According to r2SCAN+rVV10, a w-Ga0.67Sc0.33N(0001) capacitor (Al(111) electrodes, shorted, V = 0) (8 cation planes thick, ordered alloy with zigzag chains of the rarer cation, fcc Al strained to fit the film, single domain) (remark: not checked against measurements) has an average out-of-plane polar displacement of cations relative to anions in the bulk of 0.58 Å.
According to HSE06 on r2SCAN geometries, an In atom (neighbours O at 2.05, 2.11, 2.13 and 2.19 Å; nearest metal Zn at 2.73 Å; 2.05 Å from the defect) at an O vacancy (charge +1; the missing O was bonded to 2 In and 2 Zn; nearest metals Zn at 2.0 Å, In at 2.0 Å, In at 2.1 Å, Zn at 2.2 Å and Zn at 3.1 Å) in amorphous In-Ga-Zn oxide (In:Ga:Zn = 5:1:6) (remark: a learned potential made the glass; it may ionize in a larger cell; this form is never the stable one in HSE06) has a site-projected s spin magnetisation (PAW sphere) of 0.054 electrons, a p contribution to the atom's net spin in its projector augmented-wave (PAW) sphere of 0.040 electrons and a net spin of d character in the atom's projector augmented-wave sphere of 0.013 electrons.